When Cd6GeO8 in Fm-3m, cubic is calculated with HSE, the calculated electronic band gap is 1.43 eV. When the radium manganese fluoride RaMnF4 in Cmc21, orthorhombic is calculated with r2SCAN+U, the calculated electronic band gap is 3.92 eV. We ran HSE on the potassium calcium copper bromide K2CaCu2Br6 in C2/m, monoclinic and found that its calculated electronic band gap is 3.66 eV. When ThCeN3H in P3m1, trigonal is calculated with HSE, the calculated electronic band gap is 2.23 eV. When the copper vanadium fluoride CuVF6 in P-1, triclinic is calculated with HSE, the calculated electronic band gap is 3.41 eV. When Rb2Ga2O9P2 in P-1, triclinic is calculated with r²SCAN, the calculated electronic band gap is 4.79 eV. When the dysprosium palladium germanide DyPd2Ge in Pnma, orthorhombic is calculated with r²SCAN (remark: 4f levels left out), the calculated electronic band gap is 0.00 eV. We ran HSE on the strontium manganese iron phosphide SrMnFeP2 in I-4m2, tetragonal and found that its calculated electronic band gap is 0.13 eV.